Crystal; Space group; System; Functional; Remark; Result
polar orthorhombic (Pca21) Hf0.5Zr0.5O2 with uncompensated vacancies on 3.12% of the O sites; -; stress-free, one quasi-random Hf16Zr16O62 cell; HSE06; not checked against measurements; "VRH bulk modulus 209 GPa; VRH shear modulus 112 GPa"
the gas-phase dissociative electron attachment e⁻ + TaF5(CO) → TaF4(CO)⁻ + F; -; -; r²SCAN-D4//ωB97X-D3(BJ); not checked against measurements; thermochemical onset at 0 K 3.47 eV
gaseous PtI3; -; name: platinum triiodide; B2GP-PLYP-D3(BJ)//ωB97X-D3(BJ); "not checked against measurements; probably a little low, as the bonds to iodine come out too short"; EA_vert 3.47 eV
sapphire (aluminum oxide); -; oxygen self-interstitial complexed with an oxygen self-interstitial (O_i–O_i), charge +1, spin 1/2, about C1 symmetry, nucleus: O with 1 O at 1.33 Å and 1 Al at 1.77 Å, part of the defect and with the most spin; HSE06; -; "isotropic hyperfine parameter a for ¹⁷O -46.0 MHz; ¹⁷O dipolar hyperfine coupling T (A∥ = a_iso + 2T) -102 MHz; electric quadrupole interaction constant eQV_zz/h of O-17 14.8 MHz; EFG asymmetry (V_xx − V_yy)/V_zz 0.81; N↑ − N↓ in the atom's Voronoi cell 0.546 electrons; s-orbital spin population in the atom's PAW sphere 0.009 electrons"
α-quartz silica; P3221; carbon on the oxygen site complexed with an interstitial hydrogen atom (C_O–H_i), charge 0, spin 1/2, about C1 symmetry, nucleus: H with 1 C at 1.08 Å, part of the defect, 1.08 Å from the atom with the most spin; PBEsol on HSE06 geometries; -; "¹H Fermi contact coupling -46.2 MHz; ¹H anisotropic hyperfine constant b (A∥ = a + 2b) -17.1 MHz; N↑ − N↓ in the atom's Voronoi cell 0.068 electrons"
otherwise H-covered 4H-SiC(11-20); -; "band of the bend of SiH bonded to three C (mixed with the motion of the slab's own bonds; skeletal bend at C bonded to four Si; the 3rd highest in wavenumber of 3 such; one mode per cell) at the reacting site after the step SiH4(g) → SiH3* + H* (at two bonded surface atoms (bare Si and bare C)), 1.1 nm² cell"; PBEsol; "the product may have lower forms; less sure, as it couples to atoms that were held"; vibrational frequency in the harmonic approximation 706 cm-1
an isolated pair of neutral Mg and Tl atoms; -; lowest electronic state found, relative to the separate atoms; scalar-relativistic ωB97M-V; "not checked against measurements; lacks spin-orbit coupling, which matters here"; "interaction energy ΔE_int at 0.9 Å 199.3 eV; interaction energy ΔE_int at 1 Å 128.4 eV; interaction energy ΔE_int at 1.1 Å 83.19 eV; interaction energy ΔE_int at 1.2 Å 54.93 eV; interaction energy ΔE_int at 1.3 Å 37.03 eV; interaction energy ΔE_int at 1.4 Å 25.46 eV"
the gas-phase reaction Al(N(CH3)2)(C2H5)2 → Al(N(CH3)2)(C2H5)(CH2) + CH3; -; -; r²SCAN+rVV10//PBE0-D3(BJ); not checked against measurements; enthalpy of reaction at 298 K 308.3 kJ mol⁻¹
(010)-oriented monoclinic HfO2 between two (001)-oriented TiN electrodes; -; "Ti atom (bonded to 1 H at 1.71 Å and 6 N at 2.11 to 2.17 Å; bonded to the added H; 2.1 Å into the electrode from the electrode's outer plane) at interstitial H (3.1 Å into the electrode from the electrode's outer plane) in a stack"; LAK ΔSCF on r²SCAN geometries; "atoms' shifts narrowly missed their lab check; one small model of the interface; the stack has a lower, rebuilt form"; "binding energy of the titanium 2p3/2 core level from the Fermi energy, calibrated using one experimental line 454.74 eV; Ti 2p core-level shift relative to the mean binding energy inside the defect-free electrode -0.22 eV"
rutile TiO2 with 1 Al for Ti and 1 F for O in 8 formula units; -; lowest arrangement found, (110) film at 0% biaxial strain, space group Cm, the ideal rutile cell's axes a ≤ b, single domain at 0 K and fixed strain; LDA; "the same calculation in r2SCAN+rVV10 missed its lab check; the cell is polar, so this may be a frozen ferroelectric's response; undoped rutile TiO2 comes out much too soft"; "lowest principal static k-value 69.2; intermediate principal static relative permittivity 94.5; max. principal static k-value 122"
a Ga vacancy with added H near the interface of amorphous SiO2 on amorphous InGaZnO4 (model 2); -; 2.4 Å into the amorphous InGaZnO4 from interface 1; TASK; "one site in one model; a metastable level in HSE06; the defect moves or rebonds away from this site; includes a wider rearrangement of the stack; the same calculation in HSE06 missed its lab check"; +2/+1 trap level above the valence band edge of amorphous InGaZnO4 1.20 eV
amorphous mixed oxide of indium, gallium and zinc in the atomic proportions 1:1:2; -; "Ga atom (with a share of the trapped electrons; neighbours O at 1.83, 1.92 and 1.92 Å; nearest metal Zn at 2.57 Å; 4.31 Å from the defect) at interstitial H (charge -1; as a hydroxyl; nearest metals Zn at 2.4 Å, Zn at 2.5 Å, In at 2.7 Å, Zn at 2.8 Å and Zn at 3.3 Å)"; r2SCAN; "a learned potential made the glass; metals trap two of the electrons, and in HSE06 such forms are almost never as stable as charge +1; includes a lasting rearrangement of the glass"; increase in s-electron count within the atomic sphere relative to the same atom without the defect 0.08
a-InGaZnO4 at a low density of 5.24 g/cm³; -; "O atom (bonded to 2 Ga and 1 Zn; 2.97 Å from the defect) at an O vacancy holding one H (charge +1; as H on metal; the missing O was bonded to 2 In and 2 Zn; nearest metals In at 2.0 Å, Zn at 2.2 Å, In at 2.2 Å, Zn at 2.3 Å and Ga at 3.4 Å)"; r2SCAN; "such values missed their lab check; a learned potential made the glass"; "electric quadrupole coupling constant C_Q of the O-17 nucleus 4.15 MHz; electric-field-gradient (EFG) asymmetry η 0.69"
zincblende boron phosphide; -; interstitial tantalum atom (Ta_i); DD-RSH-CAM; "a lower state may be missing; this method missed its lab check on levels"; "E_ZPL (hole capture, initial charge 0) 1.14 eV; lattice relaxation energy for hole capture by the 0 charge state 0.08 eV; peak photon energy emitted if hole capture by the 0 charge state is radiative 1.06 eV; emission FWHM at room temperature for hole capture in charge state 0 0.15 eV"
adsorbate-free Si(001)-(2x1); -; "band of the symmetric Si-Cl stretch of Cl bonded to Si (mixed with the skeletal bend at SiH bonded to C and two Cl; one mode per cell) at the reacting site after the step SiH2Cl2(g) → SiHCl2* + H* (at the two atoms of one dimer (bare Si and bare C)), 2.4 nm² surface cell"; rev-vdW-DF2; the product may have lower forms; vibrational frequency in the harmonic approximation 482 cm-1
V_O near the a-HfO2/a-InGaZn4O7 interface; -; a-InGaZn4O7 side of interface 1, d = 2.7 Å; r2SCAN; "one site in one model; one charge is only metastable; the glass itself may hold the carrier; includes a wider rearrangement of the stack; a lower structure may be missing; the same calculation in HSE06 missed its lab check"; +2/0 trap level above the valence band edge of amorphous InGaZn4O7 1.92 eV